Computed values

With r2SCAN meta-GGA, we obtain for Cu2NbPd9 [P4/mmm] an imaginary part of the interband dielectric function at 0.5 eV of 94, an imaginary part of the interband dielectric function at 0.75 eV of 73, an imaginary part of the interband dielectric function at 1 eV of 62, an imaginary part of the interband dielectric function at 1.25 eV of 41, an imaginary part of the interband dielectric function at 1.5 eV of 37 and an imaginary part of the interband dielectric function at 2 eV of 27.

With r2SCAN meta-GGA, we obtain for GaHfSe [P4/nmm] an interband ε2 averaged over 800–2500 nm of 9.3.

Calculations on BLaRu2Zn2 [P4/mmm] with r2SCAN meta-GGA (remark: metallic, and in good metals electrons carry most of the heat) yield a bulk modulus divided by modulus of rigidity of 1.86, a longitudinal sound velocity of 5.33 km s⁻¹, a transverse speed of sound of 2.98 km s⁻¹, an average sound velocity of 3.32 km s⁻¹, a Debye temperature θD of 390 K and a theoretical minimum κL of 0.98 W/(m·K).

Calculations on GaNi2S2Se [P1] with r2SCAN shifted to the HSE06 gap yield a calculated absorption edge offset above Eg of 0.10 eV, an optical absorption edge at 10 μm⁻¹ (direct transitions only) of 1.43 eV, a direct-transition absorption coefficient α(589 nm) of 64 per μm and an ideal PCE at 0.5 μm absorber thickness (direct transitions only) of 30.2 %.